Simulation summary

At the r²SCAN level, a (2 0 1)-oriented surface of orthorhombic Si1 Te3 Y4 (space group Cmmm) shows a surface energy of 0.54 J/m2.

According to r²SCAN, a (101̄1)-oriented surface of rhombohedral In4 Li3 Sc1 (space group R3̄m) has a surface energy of 0.80 J/m2.

At the r²SCAN level, a (101̄2)-oriented surface of hexagonal Al1 C2 Cr4 Ga1 (space group P6̄m2) shows a surface energy of 1.95 J/m2.

At the r²SCAN level, the (311) surface of Sc2InS4 (space group Fd-3m) shows a surface energy of 0.47 J/m2.

At the r2SCAN+rVV10 level, a (213̄4)-oriented surface of rhombohedral Au6 O1 Rb12 (space group R3̄) (remark: perhaps lowered by a distortion) shows a surface energy of 0.19 J/m2.

At the r²SCAN level, the (20-21) surface of CaCu5-type YCu5 (space group P6/mmm) shows a surface energy of 1.57 J/m2.

At the r²SCAN level, a (0 0 1)-oriented surface of triclinic In6 Mg2 Sn1 (space group P1̄) shows a surface energy of 0.48 J/m2.

At the r2SCAN+rVV10 level, the (101) surface of InAs2Te (space group P4/mmm) (remark: perhaps lowered by a distortion) shows a surface energy of 0.20 J/m2.

At the r²SCAN level, a (1 0 0)-oriented surface of cubic Mo1 Pd7 (space group Fm3̄m) shows a surface energy of 1.78 J/m2.

At the r²SCAN level, a (0 0 1)-oriented surface of monoclinic Ba3 In2 P4 (space group C2/c) shows a surface energy of 0.56 J/m2.

According to r2SCAN+rVV10, the (001) surface of NbI2Cl2 (space group Immm) has a surface energy of 0.17 J/m2.

At the r²SCAN level, a (0 2 1)-oriented surface of monoclinic La3 O10 Re2 (space group C2/m) shows a surface energy of 0.87 J/m2.